Compound & Symmetry & System & Functional & Remark & Result \\
\hline
single Al adatom on the fcc Al (311) surface & - & larger periodic cell containing 132 sites, ideal bulk-truncated surface & RPBE & the same calculation in r2SCAN missed its lab check; no saddle was resolved above the path's highest minimum; the saddle point is unconfirmed & migration barrier (along [0-11]) 0.26 eV \\
TiAlN2 & I4_1/amd & Ni_i diffusion, alloy with an ordered atomic arrangement & RPBE on r2SCAN geometries & not checked against measurements & migration barrier (along [100]) 1.18 eV; migration barrier (in all three dimensions) 1.26 eV; solution energy at the highest saddle (against bulk Ni) 6.98 eV \\
ZrN & Fm-3m & Cu migration by the interstitial mechanism & HSE06 on r2SCAN geometries & not checked against measurements; a hybrid on so coarse a k-mesh is unreliable in a metal & migration barrier (in all three dimensions) 1.01 eV \\
β-silicon nitride & - & Sb_i diffusion, path: the lowest for long-range travel along one line, charge +1 & DFT-r2SCAN & not checked against measurements & migration barrier 0.07 eV; migration volume (positive if pressure raises the barrier) -0.1 Å³; slope of the migration barrier with tensile biaxial strain in the (001) plane -13 meV/%; slope of the migration barrier with tensile strain under uniaxial stress along [100] -4 meV/% \\
silicon vacancy on the Si/Zr-terminated (111) face of ZrSi in the CrB structure & - & unreconstructed surface, lowest-energy termination & RPBE & the same calculation in r2SCAN missed its lab check on pure metals' adatoms & migration barrier (along [1-10]) 2.92 eV; activation energy of diffusion, formation plus migration (along [1-10], stoichiometric crystal at 300 °C) 4.95 eV; migration barrier (across [1-10]) 3.08 eV; activation energy of diffusion, formation plus migration (across [1-10], stoichiometric crystal at 300 °C) 5.11 eV \\
Os2Al3 & I4/mmm & interstitial Al & RPBE & the same calculation in r2SCAN missed its lab check on diffusion in compounds; a lower path may exist; uses lower magnetic states in which it wasn't relaxed & migration barrier (along c) 1.87 eV; activation energy of diffusion, formation plus migration (along c, stoichiometric crystal at 300 °C) 6.67 eV \\
zirconium silicate (ZrSiO4) & I4_1/amd & C_i diffusion, path: the lowest for long-range travel along one line, charge +4 & DFT-HSE06 & not checked against measurements & migration barrier 2.10 eV \\
diffusion of the interstitial O along the Σ3 (112)[1-10] symmetric tilt grain boundary in CsCl-type RhAl & - & - & DFT-PBEsol & not checked against measurements & migration barrier (along [1-10]) 1.25 eV; migration barrier (along [11-1]) 1.67 eV; migration barrier in the easiest direction minus the bulk's 0.99 eV; migration barrier in the easiest direction minus the bulk's, plus the segregation energy -0.70 eV \\
diffusion of the Ni vacancy along the Σ3 (111)[1-10] symmetric tilt grain boundary in fluorite NiSi2 & - & - & RPBE & not checked against measurements & migration barrier (along [1-10]) 1.45 eV; migration barrier (along [11-2]) 1.45 eV; migration barrier in the easiest direction minus the bulk's -0.40 eV; migration barrier in the easiest direction minus the bulk's, plus the segregation energy -0.49 eV \\
nickel monoaluminide (NiAl) & Pm-3m & Al_i & RPBE & the same calculation in r2SCAN missed its lab check on diffusion in compounds; its lowest form is Al on Ni's site plus Ni interstitial; a lower path may exist & migration barrier 0.32 eV; activation energy of diffusion, formation plus migration (stoichiometric crystal at 300 °C) 5.32 eV; migration barrier counted from the lowest metastable state on its path 0.10 eV \\
Ti2AlC & P6_3/mmc & Ru_i diffusion & PBEsol on r2SCAN geometries & not checked against measurements & migration barrier (within the (001) plane) 0.56 eV; upper bound on the migration barrier (in all three dimensions) 7.25 eV; solution energy at the highest saddle (against bulk Ru) 1.28 eV \\
diffusion of the Ru vacancy along the Σ9 (221)[1-10] symmetric tilt grain boundary in CsCl-type RuAl & - & - & DFT-r2SCAN & not checked against measurements & migration barrier (along [1-10]) 1.61 eV; migration barrier (along [11-4]) 2.62 eV; migration barrier in the easiest direction minus the bulk's -0.49 eV; migration barrier in the easiest direction minus the bulk's, plus the segregation energy -1.25 eV \\
4H-silicon carbide & P6_3mc & vacancy-assisted diffusion of substitutional Ge on Si sites, path: the lowest for long-range travel within one plane, charge -2 & DFT-HSE06 & the pair may not be bound; not checked against measurements & migration barrier 3.09 eV \\
molybdenum (Mo) & Im-3m & vacancy-assisted diffusion of substitutional vanadium on Mo sites, path: the lowest for long-range travel & RPBE & - & migration barrier 1.31 eV \\
bixbyite indium oxide & - & vacancy-assisted diffusion of substitutional Zr on In sites, path: the lowest for long-range travel, charge -2 & DFT-PBEsol & not checked against measurements & migration barrier 2.59 eV \\
zirconium diboride (ZrB2) & P6/mmm & Mo_i diffusion & PBEsol on r2SCAN geometries & not checked against measurements & migration barrier (within the (001) plane) 1.54 eV; migration barrier (in all three dimensions) 1.56 eV; energy of the true interstitial above the lowest form, where it takes a host atom's site 0.75 eV; migration barrier as a true interstitial, never resting on a host atom's site 0.81 eV \\